Computed values

## AgCu2S2O10 in C2/m, -1% uniaxial strain along [010]
PET-OMat-S (machine-learned potential) results
volume: 13.5 Å³/atom

## La2CdZnSb2O2 in P-4m2
PBEsol results
volume: 21.5 Å³/atom

## COS in R3m, at 8 GPa
r2SCAN+D3(BJ)-ATM results
volume: 14.6 Å³/atom

## cubic Heusler Mn3Ge
r2SCAN results
remark: doubtful
volume: 12.9 Å³/atom